First-principles data

According to ωB97M-V//ωB97X-D3(BJ), gaseous Co(PH3) (name: (phosphine)cobalt) (remark: not checked against measurements; a ground state's spin is unsure) has an adiabatic ionization potential of 5.63 eV.